At the r²SCAN+rVV10 level, LaO2 (P-1) shows a density of states within about 0.4 eV of the Fermi energy of 0.738 states/eV per atom.